r2SCAN meta-GGA run on CdSnWO6 (P42nm), (100) surface, 4.8 Å film finished: surface energy = 0.93 J m⁻²
r2SCAN meta-GGA run on Rh8Pt (I4/mmm), (110) facet, 11.4 Å thick film finished: surface energy = 2.70 J m⁻²
r2SCAN meta-GGA run on Cs2Cd2SPo2 (C2/m), (010) facet, 11.8 Å thick film finished: CBM depth below vacuum = 2.87 eV
DFT (PBEsol) run on NbAgIn2 (P4/mmm) finished: density of states N(E) averaged over approximately EF ± 0.4 eV = 0.399 states/eV per atom
r2SCAN meta-GGA run on Ba2HgAsBi (Cmc2_1) finished: compression modulus = 34 GPa
r2SCAN meta-GGA run on Co4CuSe8 (F-43m), (001) facet, 4.9 Å thick film finished: mean nearest-neighbour distance = 2.269 angstrom, extent of the slab's atomic coordinates along the surface normal = 3.060 angstrom, smallest interatomic separation = 2.234 angstrom
rVV10 run on Ti3CrTe8 (R-3m), Cr_Ti^{×}, 24-atom simulation cell finished: density of states N(E) averaged over approximately EF ± 0.4 eV = 0.491 states/eV per atom, spin polarisation near the Fermi level = 21.98 %, total magnetization of the cell = 7.692 μB, largest on-site spin moment = 2.784 μB
DFT-LDA run on AgC2S2O6F6 (P-1) finished: density of states N(E) averaged over approximately EF ± 0.4 eV = 0.142 states/eV per atom